Computed values

Crystal  Case  Theory  Remark  Result
Ga and Y co-doped wurtzite AlN (12.5% and 12.5% of cation sites, respectively)  stress-free, one quasi-random Al36Ga6Y6N48 cell  r²SCAN+rVV10  -  density 3.978 g/cm³; effective frequency of polar phonons polarized perpendicular to c 601 cm⁻¹; effective polar-mode frequency along the c-axis 538 cm⁻¹
Ca and Si co-doped wurtzite AlN (8.33% and 8.33% of cation sites, respectively)  (0001) film at +2% biaxial strain, one quasi-random Al40Ca4Si4N48 cell  r²SCAN+rVV10  -  density 3.175 g/cm³; effective frequency of polar phonons polarized perpendicular to c 601 cm⁻¹; effective polar-mode frequency along the c-axis 558 cm⁻¹
B-doped wurtzite AlN with B on 16.7% of cation sites  (0001) film at +2% biaxial strain, one quasi-random Al40B8N48 cell  r²SCAN+rVV10  -  density 3.239 g/cm³; effective frequency of polar phonons polarized perpendicular to c 565 cm⁻¹; effective polar-mode frequency along the c-axis 603 cm⁻¹
Dy-doped m-ZrO2 (P21/c), 6.25 cat% Dy, with 1.56% compensating O vacancies  stress-free, one quasi-random Zr30Dy2O63 cell  r²SCAN+rVV10  -  density 5.941 g/cm³; effective polar vibrational mode frequency 345 cm⁻¹
Zn and Sn co-doped wurtzite AlN (12.5% and 12.5% of cation sites, respectively)  stress-free, one quasi-random Al36Zn6Sn6N48 cell  r²SCAN+rVV10  -  density 4.286 g/cm³; effective frequency of polar phonons polarized perpendicular to c 602 cm⁻¹; effective polar-mode frequency along the c-axis 550 cm⁻¹
Lu-doped wurtzite GaN with Lu on 50% of cation sites  stress-free, one quasi-random Ga24Lu24N48 cell  r²SCAN+rVV10  -  density 8.320 g/cm³; effective frequency of polar phonons polarized perpendicular to c 484 cm⁻¹; effective polar-mode frequency along the c-axis 403 cm⁻¹
Sc-doped tetragonal (P42/nmc) Hf0.5Zr0.5O2 with Sc on 6.25% of cation sites and compensating vacancies on 1.56% of O sites  clamped to the polar phase's (111) plane at +2% biaxial strain, in its own lowest orientation, one quasi-random Hf15Zr15Sc2O63 cell  r²SCAN+rVV10  the tetragonal cell is distorted, and is tetragonal only on average  density 7.915 g/cm³; effective polar vibrational mode frequency 240 cm⁻¹
glassy Ru37Ta37N26  without spin  PBEsol on rescaled r²SCAN cells  not checked against measurements; a learned potential made the glass  density 13.43 g/cm³
solid Mo(C12H18)(CO)3 (C12H18 has SMILES Cc1c(C)c(C)c(C)c(C)c1C)  molecular crystal, space group Pbca, 8 formula units per primitive cell, hypothetical packing copied from the Cr analogue  rev-vdW-DF2  -  density 1.618 g/cm³; lattice constant along the shortest cell axis 13.563 Å; second-smallest lattice parameter, median(a, b, c) 13.643 Å; lattice constant along the longest cell axis 15.187 Å
monoclinic ZrO2 (P21/c) alloyed with Lu and Ta at 6.25% and 6.25% of the metal sites, respectively  stress-free, one quasi-random Zr28Lu2Ta2O64 cell  r²SCAN+rVV10  -  density 6.365 g/cm³; effective polar vibrational mode frequency 344 cm⁻¹
HfO2 (Pca2₁) doped with Ce at 6.25% of the cation sublattice  (111) film at -1% biaxial strain, one quasi-random Hf30Ce2O64 cell  r²SCAN+rVV10  -  density 10.392 g/cm³; effective polar vibrational mode frequency 310 cm⁻¹
Ga-doped wurtzite Al0.83Sc0.17N with Ga on 50% of cation sites  stress-free, one quasi-random Ga24Al16Sc8N48 cell  r²SCAN+rVV10  -  density 4.742 g/cm³; effective frequency of polar phonons polarized perpendicular to c 583 cm⁻¹; effective polar-mode frequency along the c-axis 526 cm⁻¹
wurtzite BeO with Mg on 25% of the cation sites  stress-free, one quasi-random Be36Mg12O48 cell  r²SCAN+rVV10  -  density 3.036 g/cm³; effective frequency of polar phonons polarized perpendicular to c 602 cm⁻¹; effective polar-mode frequency along the c-axis 521 cm⁻¹
polar orthorhombic (Pca21) Hf0.5Zr0.5O2 with Sn on 12.5% of the cation sites  stress-free, one quasi-random Hf14Zr14Sn4O64 cell  r²SCAN+rVV10  -  density 8.159 g/cm³; effective polar vibrational mode frequency 302 cm⁻¹
solid Al(C9H19N)(C3HF6O)3 (C9H19N has SMILES CC1(C)CCCC(C)(C)N1, C3HF6O has SMILES [O-]C(C(F)(F)F)C(F)(F)F)  molecular crystal, space group P21/c, 4 formula units per primitive cell, hypothetical packing copied from the In analogue  rev-vdW-DF2  -  density 1.726 g/cm³; unique-axis length 10.996 Å
monoclinic (P21/c) Hf0.5Zr0.5O2 with Ba on 6.25% of the cation sites and compensating vacancies on 3.12% of the O sites  clamped to the polar phase's (001) plane at -2% biaxial strain, in its own lowest orientation, one quasi-random Hf15Zr15Ba2O62 cell  r²SCAN+rVV10  -  density 8.097 g/cm³; effective polar vibrational mode frequency 350 cm⁻¹
(Gd,Si):HfO2, tetragonal P42/nmc, 6.25% Gd plus 3.12% Si cation-site substitution with compensating vacancies on 1.56% of O sites  stress-free, one quasi-random Hf29Gd2SiO63 cell  r²SCAN+rVV10  the tetragonal cell is distorted, and is tetragonal only on average; the atoms moved further after the cell was relaxed, which leaves some stress  density 10.217 g/cm³
solid Zn(C11H25NPSe)2 (C11H25NPSe has SMILES CC(C)N=P([Se-])(C(C)(C)C)C(C)(C)C)  molecular crystal, space group P21  rev-vdW-DF2  -  density 1.420 g/cm³; unique-axis length 11.837 Å; lowest optical phonon frequency at q = 0 15 cm⁻¹
Ca-doped tetragonal (P42/nmc) Hf0.5Zr0.5O2 with Ca on 3.12% of cation sites and compensating vacancies on 1.56% of O sites  clamped to the polar phase's (001) plane at 0% biaxial strain, in its own lowest orientation, one quasi-random Zr16Hf15CaO63 cell  r²SCAN+rVV10  -  density 8.008 g/cm³; effective polar vibrational mode frequency 170 cm⁻¹
barium-doped ZrO2 in the polar Pca2_1 phase, Ba on 6.25% of cation sites with compensating V_O on 3.12% of O sites  (111) film at 0% biaxial strain, one quasi-random Zr30Ba2O62 cell  r²SCAN+rVV10  -  density 6.017 g/cm³; effective polar vibrational mode frequency 292 cm⁻¹
monoclinic (P21/c) HfO2 with Zr on 25% of the cation sites, with the dopants filling adjacent cation planes in turn, normal to the polar phase's b axis  stress-free, Hf24Zr8O64 cell  r²SCAN+rVV10  -  density 9.098 g/cm³; effective polar vibrational mode frequency 347 cm⁻¹
Cr-doped wurtzite AlN with Cr on 16.7% of cation sites  stress-free, one quasi-random Al40Cr8N48 cell  r²SCAN+rVV10  -  density 3.553 g/cm³
tetragonal (P42/nmc) Hf0.5Zr0.5O2 with Ba on 3.12% of the cation sites and compensating vacancies on 1.56% of the O sites  clamped to the polar phase's (001) plane at 0% biaxial strain, in its own lowest orientation, one quasi-random Zr16Hf15BaO63 cell  r²SCAN+rVV10  the tetragonal cell is distorted, and is tetragonal only on average  density 8.052 g/cm³; effective polar vibrational mode frequency 240 cm⁻¹
polar orthorhombic (Pca21) HfO2 with La on 6.25% of the cation sites and compensating vacancies on 1.56% of the O sites  (111) film at 0% biaxial strain, one quasi-random Hf30La2O63 cell  r²SCAN+rVV10  -  density 10.192 g/cm³; effective polar vibrational mode frequency 296 cm⁻¹